Computed values

Crystal; Symmetry; Case; Functional; Remark; Result
InF3(01-12); -; ligand transfer F* + HCOOH → HCOO* + HF, which hands HCOO to a top In atom (originally bonded to 6 F), 1.17 nm² cell; rev-vdW-DF2//r2SCAN+rVV10; "not checked against measurements; the product has a lower form"; "overall reaction energy, separated reactants to separated products 0.05 eV; desorption energy of the product molecule 0.34 eV"
the reaction cyclo[CCCHCHCHCH]* → CCHCHCHCHC* on Si-terminated Mo5Si3(110); -; -; optB88-vdW//rev-vdW-DF2; not checked against measurements; reaction energy with each species adsorbed separately 0.67 eV
aqueous conversion of [CeF3(H2O)4] (distorted pentagonal bipyramidal, doublet) to [CeF3(H2O)3] (octahedral, doublet); -; balanced by liquid water; PBE0-D3(BJ)/SMD//B3LYP-D4 with no outer waters; not checked against measurements; ΔG⦵ at 25 °C -8.4 kJ mol⁻¹
2×1-reconstructed Si(001) with rebonded SB steps, otherwise H-terminated; -; reaction SiCl4(g) → SiCl3* + Cl* (dissociative adsorption) at two neighbouring rebonded atoms at a step's foot (bare Si and bare Si), 4.73 nm² cell; r2SCAN+rVV10; -; "d_Si-Si (new bond, final state) 2.33 angstrom; Cl–Si distance for the bond formed in the reaction, in the product 2.08 angstrom"
amorphous In-Ga oxide (In:Ga = 1:5); -; "Ga atom (bonded to 5 O; 2.99 Å from the defect) at interstitial H (charge -1; as H on metal; nearest metals Ga at 1.6 Å, In at 2.1 Å, Ga at 3.0 Å, Ga at 3.0 Å and Ga at 3.3 Å)"; HSE06 on r2SCAN geometries; "such values missed their lab check; a learned potential made the glass; usually not the lowest form at this charge"; ⁷¹Ga quadrupolar coupling constant C_Q 12.5 MHz
MFM capacitor at V = 0 (film: Pca21 Hf0.5Zr0.5O2 (001), both electrodes: TiN (111) with Ti termination); -; 8 cation planes thick, ordered alloy, rock-salt TiN strained to fit the film, abrupt single-domain model, polarization counted from cubic fluorite, with La in place of all the outermost cations and 1/2 O removed for each outermost cation at its top interface, polarized toward the top interface, at the interface that the polarization points away from; r2SCAN+rVV10; not checked against measurements; "interfacial O–Ti contact density (O in the film, Ti in the electrode) 22.7 per nm²; length of the shortest contact between oxygen in the film and titanium in the electrode 2.07 angstrom; mean interfacial bond length between film O and electrode Ti 2.16 angstrom; interfacial Zr–Ti contact density (Zr in the film, Ti in the electrode) 13.9 per nm²; length of the shortest contact between zirconium in the film and titanium in the electrode 2.91 angstrom; mean interfacial bond length between film Zr and electrode Ti 3.47 angstrom"
Ti(NMe2)4 adsorbed on bare hexagonal La2O3(0001); -; coverage 0.83 per nm², intact; RPBE-D3//r2SCAN+rVV10; not checked against measurements; adsorption energy E_ads (negative = exothermic) -1.51 eV
amorphous indium gallium oxide with an atomic In:Ga ratio of 1:1; -; "O atom (bonded to 2 In and 1 Ga; 3.73 Å from the defect) at an O vacancy with one H 3.2 Å away (charge -1; as H on metal; the missing O was bonded to 3 In and 1 Ga; the metals nearest to the vacant site are Ga at 1.7 Å, In at 1.8 Å, In at 2.5 Å, Ga at 3.6 Å and Ga at 3.7 Å)"; DFT-r2SCAN; "not checked against measurements; a learned potential made the glass; metals trap two of the electrons, and in HSE06 such forms are almost never as stable as charge +1; without the cell's charged background, about 0.2 eV higher per unit of positive charge; with the core hole its sign may differ"; "O 1s XPS binding energy shift (initial-state approximation) referenced to the mean of all O sites in the defect-free film -0.18 eV; initial-state O 1s core-level shift (CLS) from the same atom's binding energy in the pristine structure -0.41 eV"
zinc-blende GaAs; F-43m; Mg on Ga's site next to interstitial H, charge 0, Cs symmetry, local vibrational mode: the 5th highest of 5, shared by the defect's Mg and H; DFT-r2SCAN; the cell may be too small; "proportion of the vibrational mode's kinetic energy localised on the hydrogen of the defect 0.52; proportion of the vibrational mode's kinetic energy localised on the magnesium of the defect 0.25; kinetic energy distribution (KED) fraction for the more strongly contributing of 2 As atoms located 2.47 Å from the defect Mg 0.06; mode kinetic energy fraction on As at 2.47 Å from the defect Mg atom (lower value of 2 such neighbors) 0.06; vibration angle of the defect's H atom from a ⟨110⟩ direction 0 deg"
amorphous InGaZnO_x (In/Ga/Zn molar ratio 2/1/2); -; O atom (bonded to 2 In and 2 Ga at 1.88 to 2.25 Å), defect-free, quenched sample 7; LAK on r2SCAN geometries; "such values missed their lab check; a learned potential made the glass"; ¹⁷O NMR quadrupolar coupling parameter C_Q -1.93 MHz
amorphous In-Ga oxide (In:Ga = 1:2); -; O atom (bonded to 2 In and 2 Ga at 1.92 to 2.27 Å), defect-free, quenched sample 5; r2SCAN with semicore states; "such values missed their lab check; a learned potential made the glass; the sign means little, as η is near 1"; ¹⁷O NMR quadrupolar coupling parameter C_Q 1.17 MHz
the aqueous cleavage of the Ge-N bond of GeF3-NH2 (a cluster model of the oxidised surface of a nitride of Ge) by H2O2 (keeping its O-O bond); -; 3 further explicit waters, etchant at 1 mol/L, associative path; r2SCAN-D4/SMD//B3LYP-D4; this method missed its lab check; "G(INT4, adduct) − G(separated reactants) at 25 °C -81.3 kJ mol⁻¹; Gibbs energy of the fifth transition state relative to the separated reactants, Ge-N breaks and H transfer, 25 °C -3.8 kJ mol⁻¹; free energy of the product complex with respect to the isolated reactants at 25 °C -78.0 kJ mol⁻¹"
InAl3P4; P-43m; Cu on Al's site, an ordered alloy; r2SCAN with HSE06 band edges; "a charge may not be stable; this method missed its lab check"; highest stable defect charge state 1 e
clean NiAl(110) surface; -; ordered monolayer of the phosphonic acid C2H7O3P (R-PO(OH)2 → RPO3H* + ½ H2, R = ethyl); BEEF-vdW on rev-vdW-DF2 geometries; "not checked against measurements; a small difference, which magnifies errors"; reaction energy per additional molecule as coverage goes from 3.46 to 4.33 nm⁻² (negative if favourable) -2.4 eV
the reaction Si3H8* → SiH3SiH2* + SiH3* on Si-terminated CoSi2(111) precovered with 1.3 iPr-amd per nm²; -; 1.49 nm² cell, iPr-amd: N,N'-diisopropylacetamidinate; r2SCAN+rVV10//rev-vdW-DF2; "the same calculation in rev-vdW-DF2 missed its lab check on clean surfaces' barriers; a lower path, on which other bonds change too, may exist; only an estimate, as no saddle converged; the clean surface's cell may differ in width"; ΔETS relative to the clean surface (gas-phase reference for both) -0.19 eV
cubic Y2O3; Ia-3, no. 206; yttrium-site hafnium (Hf_Y), charge 0, spin 1/2, on the Y site with 6 O at a mean 2.28 Å, about C1 symmetry, nucleus: O with 1 Hf at 2.06 Å and 3 Y at 2.30 to 2.37 Å, 2.37 Å from the atom with the most spin; r2SCAN on HSE06 geometries; in a test radical the isotropic part was over 25% off the all-electron value; "a_iso(¹⁷O) -18.8 MHz; A_dip(¹⁷O) (A∥ = A_iso + 2A_dip) -3.02 MHz"
gas-phase ligand exchange via proton transfer InCl3 + CH3CH(CH3)OH → In(CH3CH(CH3)O)Cl2 + HCl; -; -; collision-limit rate theory on ωB97M-V//ωB97X-D3(BJ); "this method missed its lab check on rates; no saddle was found, and the real rate may be far lower"; "log10 of an upper limit on the reaction probability per collision at 100 °C in the high-pressure limit -11.6; log10 of an upper limit on the reaction probability per collision at 200 °C in the high-pressure limit -9.5; log10 of an upper limit on the reaction probability per collision at 300 °C in the high-pressure limit -8.1; log10 of an upper limit on the reaction probability per collision at 400 °C in the high-pressure limit -7.2"
transition state of the gas-phase reaction Hf(CH3O)(MeCp)2(CH3) + cyclo[CH2SiH2CH2SiH2] → Hf(CH2SiH2CH2SiH2(cyclo[CHCHCHCHC(CH3)]))(CH3O)(MeCp)(CH3); -; "singlet path; second reactant: a molecular model of a carbosilane ring of two Si; surface modeled: a low-k organosilicate"; ωB97X-D3(BJ); another of the model's groups binds in the highest saddle, which may lie too low; "interatomic distance R(Si-C) of the incipient bond 2.36 angstrom; Mayer's bond order for the nascent silicon-carbon bond 0.44"
α-cristobalite SiO2(101) with a single-silanol surface concentration of 4.9 × 10¹⁴ cm⁻²; -; reaction O-H* + Ti(C5Me5)(OMe)3 → O-Ti(C5Me5)(OMe)2* + MeOH (first ligand exchange), 1.63 nm² cell; r2SCAN+rVV10; this method missed its lab check on barriers; "activation energy from the adsorbed state 0.30 eV; transition state energy ETS referenced to the non-interacting reactants -1.02 eV; reverse barrier from the adsorbed products 0.64 eV; overall barrier Eb (biggest climb from any state to a downstream state, up to and including desorption) 0.59 eV"
PtF5* → PtF4* + F* on Pt(111); -; -; rev-vdW-DF2; this method puts whole depositions too far uphill; reaction energy with each species adsorbed separately -0.47 eV
perovskite cell of 8 SrTiO3 units with co-substitution of 1 Ti by Nb and 1 O by N; -; lowest arrangement found, stress-free, space group P1, pseudocubic axes a ≤ b ≤ c; DFT (LDA); "the same calculation in r2SCAN+rVV10 missed its lab check; the cell is polar, so this may be a frozen ferroelectric's response; omits the quantum motion that keeps real SrTiO3 non-polar"; ratio of the soft-mode dielectric strength to the ionic permittivity along c 0.24
intermediate in the aqueous cleavage of the Si-H bond of Si-H on the dimer of a nine-atom cage cut from Si(100) and capped with H (a cluster model of silicon) by water (helped by NH3); -; "3 further explicit waters, etchant at 1 mol/L, associative path; at this point: adduct"; B3LYP-D4/C-PCM; -; "Si(central)–H(leaving) bond length 1.497 angstrom; length of the new Si-O bond 1.885 angstrom; angle between the newly bound group and the leaving group at the reaction center 90 deg"
the reaction SiH3CH3* → SiH2CH3* + H* on Si-terminated tetragonal WSi2(112) precovered with 16.9 F per nm²; -; 1.24 nm² cell; optB88-vdW//rev-vdW-DF2; "the same calculation in rev-vdW-DF2 missed its lab check on clean surfaces' barriers; the layer has a lower arrangement that the search missed; the surface itself rearranges; counts from the reactant's rearranged layer; the top may be too high, as its layer is in a higher form than the reactant's; may include a further rebuilding of the surface; it binds differently on the clean surface"; ΔETS relative to the clean surface (gas-phase reference for both) 1.38 eV
Ti5Si3; P63/mcm, no. 193; titanium-site cadmium (Cd_Ti), the lowest of the inequivalent sites, rich limits set by the pure elements or spontaneous vacancies, ignoring other compounds; PBEsol on r2SCAN geometries; not checked against measurements; "defect formation energy of dissolved Cd, Ti-rich chemical potentials, bulk Cd reference 1.85 eV; defect formation energy of dissolved Cd, Si-rich chemical potentials, bulk Cd reference 0.51 eV"